a mean-field microkinetic model on optB88-vdW//rev-vdW-DF2 (worse than guessing on published processes) run on thermal ALD of Mo on Mo(110) from MoH2(EtCp)2, then NH3, then H2, doses: 10 Pa for 2 s then 100 Pa for 10 s then 100 Pa for 10 s, with 5 s purges (remark: this model missed its lab check; the precursor already loosens a ligand as it lands; the model has no sink for the precursor's carbon, so any that stays limits growth; no growth of Mo, with solid MoC favoured; that may be false, as this functional puts deposition too far uphill) finished: net Mo growth per cycle (200 °C) = 0.00 atoms/nm², net Mo growth per cycle (400 °C) = 0.0090 atoms/nm²
a mean-field microkinetic model on r2SCAN+rVV10//rev-vdW-DF2 (worse than guessing on published processes) run on thermal ALD of MoSi2 on Si-terminated tetragonal MoSi2(112) from MoO2Cl2, then SiH4, doses: 10 Pa for 2 s then 100 Pa for 10 s, with 5 s purges (remark: this model missed its lab check; some by-products' volatility is assumed; saturation is unsure, as dense layers rebuild the surface; no growth of MoSi2, with solid SiO2 favoured; that may be false, as this functional puts deposition too far uphill; not yet steady) finished: net Mo growth per cycle (100 °C) = 0.015 atoms/nm², net Si growth per cycle (100 °C) = 0.0071 atoms/nm²
a mean-field microkinetic model on rev-vdW-DF2 (worse than guessing on published processes) run on Mo(PF3)6/SiH4 thermal ALD of Mo3Si (Mo(PF3)6 dosed first) on Si-terminated Mo3Si(110), doses: 10 Pa for 2 s then 100 Pa for 10 s, with 5 s purges (remark: this model missed its lab check; no growth of Mo3Si; that may be false, as this functional puts deposition too far uphill) finished: net Mo growth per cycle (400 °C) = 0.00 atoms/nm², net Si growth per cycle (400 °C) = 0.00 atoms/nm²